{"compound": "a-InGaZnO (In:Ga:Zn = 2:3:1)", "system": "O atom (bonded to 2 In, 1 Ga and 1 Zn at 1.88 to 2.31 Å), no defects, quench #8", "method": "HSE06 on r2SCAN geometries", "remark": "such values missed their lab check; a learned potential made the glass", "¹⁷O quadrupole coupling constant (C_Q) [MHz]": 5.73}